Calculated properties

* C15 ZrZn₂ (space group Fd3̄m, #227): DFT (r2SCAN) ΔEf -0.37 eV/atom [experimental value: formation enthalpy = -148 kJ/mol (298 K)]
* SnBr₂Cl₄ (space group C222, #21): DFT (PBE) ΔEf -0.69 eV/atom
* NaIrTe2 (space group R-3m): r2SCAN+rVV10 ΔEf -0.54 eV/atom
* LiYMgBr₆ (space group P312, #149): r2SCAN+rVV10 ΔEf -1.90 eV/atom
* KRhTe2 (space group P-3m1): r2SCAN+rVV10 ΔEf -0.74 eV/atom
* RhPdBe2 (space group Cmcm): DFT (r2SCAN) ΔEf -0.67 eV/atom
* IrAsSe (space group Pmn2₁, #31): DFT (r2SCAN) ΔEf -0.59 eV/atom
* LiTlSb2 (space group Pmmm): r2SCAN+rVV10 ΔEf -0.21 eV/atom
* Ta3Te2 (space group I4/mmm): DFT-LDA ΔEf -0.26 eV/atom
* AuIBr₂Cl₂ (space group P1̄, #2): rev-vdW-DF2 ΔEf -0.20 eV/atom
* FLiBe (space group Pnma, #62): r2SCAN+rVV10 ΔEf -3.36 eV/atom [experimental value: Li2BeF4 (hexagonal, R-3): formation enthalpy = -2272.7 kJ/mol (298 K)]
* Zr₂BiN (space group P6₃/mmc, #194): r2SCAN+rVV10 ΔEf -1.13 eV/atom